First-principles data

[harmonic transition-state theory on RPBE//rev-vdW-DF2] AlClF(ads) → AlF(ads) + Cl(ads) on RuAl(110) with mixed Al/Ru termination: log10 of the forward rate constant in s⁻¹ (200 °C) = 10.2, log10 of the forward rate constant in s⁻¹ (300 °C) = 10.5, log10 of the forward rate constant in s⁻¹ (400 °C) = 10.8, log10 of the backward rate constant in s⁻¹ (300 °C, per site at unit coverages) = 10.8
[harmonic transition-state theory on r2SCAN+rVV10//rev-vdW-DF2] reaction Rh(cod)* + O* → Rh* + cyclo[CH(O)CH2CH2CHCHCH2CH2CH]* on Rh(100), cod: 1,5-cyclooctadiene (remark: the same calculation in rev-vdW-DF2 missed its lab check on barriers; the saddle is only one stage's, and another may be higher; DFT didn't follow the whole path): log10 of the forward rate constant in s⁻¹ (200 °C, per site at unit coverages) = -8.7, log10 of the forward rate constant in s⁻¹ (300 °C, per site at unit coverages) = -5.2, log10 of the forward rate constant in s⁻¹ (400 °C, per site at unit coverages) = -2.7, log10 of the backward rate constant in s⁻¹ (300 °C, per site at unit coverages) = 0.9
[harmonic transition-state theory on optB88-vdW//rev-vdW-DF2] SiHF(ads) → SiH(ads) + F(ads) on CoSi2(110) with mixed Co/Si termination (remark: the same calculation in rev-vdW-DF2 missed its lab check on barriers): log10 of the forward rate constant in s⁻¹ (200 °C) = 5.3, log10 of the forward rate constant in s⁻¹ (300 °C) = 6.6, log10 of the forward rate constant in s⁻¹ (400 °C) = 7.4, log10 of the backward rate constant in s⁻¹ (300 °C, per site at unit coverages) = 5.6
[harmonic transition-state theory on r2SCAN+rVV10//rev-vdW-DF2] the reaction Ni(tmeda)Cl2* → Ni(tmeda)Cl* + Cl* on Al/Ni-terminated NiAl(110) precovered with 3.0 CH3CH(CH2)CH3 per nm², 1.64 nm² cell, tmeda: tetramethylethylenediamine (remark: the same calculation in rev-vdW-DF2 missed its lab check on clean surfaces' barriers; the barrier may be far too high, as the path may not begin at the reactant's lowest pose; may be too fast, as any rise to the separated fragments isn't counted; may be bound too weakly, as this method favours another spin): log10 of the forward rate constant in s⁻¹ (200 °C) = 11.9, log10 of the forward rate constant in s⁻¹ (300 °C) = 12.0, log10 of the forward rate constant in s⁻¹ (400 °C) = 12.0
[harmonic transition-state theory on r2SCAN+rVV10//rev-vdW-DF2] the reaction Ni(dmap)2* → Ni(dmap)* + dmap* on Ni/Si-terminated NiSi(111) precovered with 2.6 Si per nm², 1.54 nm² cell, dmap: 1-dimethylamino-2-propoxide (remark: the same calculation in rev-vdW-DF2 missed its lab check on clean surfaces' barriers; the path may rise further; only an estimate, as no saddle converged; may be too fast, as any rise to the separated fragments isn't counted): log10 of the forward rate constant in s⁻¹ (200 °C) = 11.4, log10 of the forward rate constant in s⁻¹ (300 °C) = 11.6, log10 of the forward rate constant in s⁻¹ (400 °C) = 11.7, log10 of the reaction probability per collision from the gas (300 °C) = 0.0
[harmonic transition-state theory on RPBE//rev-vdW-DF2] the reaction Ir(CH2CHCHCH2)(Cp)* + O* → Ir(cyclo[CCHCHCHCH])(CH2CHCHCH2)* + OH* on Ir(211) precovered with 7.7 O per nm², 1.82 nm² cell (remark: may be too fast, as any rise to the separated fragments isn't counted): log10 of the forward rate constant in s⁻¹ (200 °C, per site at unit coverages) = 2.1, log10 of the forward rate constant in s⁻¹ (300 °C, per site at unit coverages) = 3.9, log10 of the forward rate constant in s⁻¹ (400 °C, per site at unit coverages) = 5.1
[harmonic transition-state theory on rev-vdW-DF2] Hf(HCl)NCl3* formation from Hf(NH)Cl4* on Hf/N-terminated HfN(100) (remark: this method missed its lab check on barriers; a lower path, on which other bonds change too, may exist; only an estimate, as no saddle converged): log10 of the forward rate constant in s⁻¹ (200 °C) = -23.7, log10 of the forward rate constant in s⁻¹ (300 °C) = -17.0, log10 of the forward rate constant in s⁻¹ (400 °C) = -12.2, log10 of the backward rate constant in s⁻¹ (300 °C) = 1.9
[harmonic transition-state theory on RPBE//rev-vdW-DF2] the reaction Ru(CO)5* → Ru(CO)4* + CO* on Ru(0001) precovered with 7.5 H per nm², 1.59 nm² cell (remark: a ligand is bound by another atom than usual; it may split as it lands; may be too fast, as any rise to the separated fragments isn't counted): log10 of the forward rate constant in s⁻¹ (200 °C) = 11.6, log10 of the forward rate constant in s⁻¹ (300 °C) = 11.8, log10 of the forward rate constant in s⁻¹ (400 °C) = 11.9
[harmonic transition-state theory on rev-vdW-DF2] Mo(C6H6)(a) → Mo(a) + C6H6(a) on the (321) face of molybdenum (remark: this method missed its lab check on barriers; an adsorbate's ring lies on the surface, and has nearly left its metal): log10 of the forward rate constant in s⁻¹ (200 °C) = 8.2, log10 of the forward rate constant in s⁻¹ (300 °C) = 9.1, log10 of the forward rate constant in s⁻¹ (400 °C) = 9.7
[harmonic transition-state theory on RPBE//rev-vdW-DF2] the reaction cyclo[C(CH3)(SiH2)CHCHCHCH]* → (MeCp)* + SiH2* on Si-terminated HfSi(210) (axes b < c < a): log10 of the forward rate constant in s⁻¹ (200 °C) = 13.0, log10 of the forward rate constant in s⁻¹ (300 °C) = 13.1, log10 of the forward rate constant in s⁻¹ (400 °C) = 13.1, log10 of the backward rate constant in s⁻¹ (300 °C, per site at unit coverages) = 3.1
[harmonic transition-state theory on rev-vdW-DF2] elementary reaction Ta(CH3)3Cl2* + H* → Ta(CH3)3Cl* + HCl* on ε-TaN(10-11) with N termination (remark: this method missed its lab check on barriers; a much lower path may exist; only an estimate, as no saddle converged; a reactant or product has no intact minimum): log10 of the forward rate constant in s⁻¹ (200 °C, per site at unit coverages) = -14.3, log10 of the forward rate constant in s⁻¹ (300 °C, per site at unit coverages) = -9.3, log10 of the forward rate constant in s⁻¹ (400 °C, per site at unit coverages) = -5.8
[harmonic transition-state theory on r2SCAN+rVV10//rev-vdW-DF2] reaction Al(N(CH3)2)Cl2* → Al(N(CH3)2)Cl* + Cl* on Al/Cu-terminated η2-CuAl(001) (axes b < c < a) (remark: the same calculation in rev-vdW-DF2 missed its lab check on barriers): log10 of the forward rate constant in s⁻¹ (200 °C) = 6.4, log10 of the forward rate constant in s⁻¹ (300 °C) = 7.5, log10 of the forward rate constant in s⁻¹ (400 °C) = 8.3, log10 of the backward rate constant in s⁻¹ (300 °C, per site at unit coverages) = 8.4, log10 of the reaction probability per collision from the gas (300 °C) = 0.0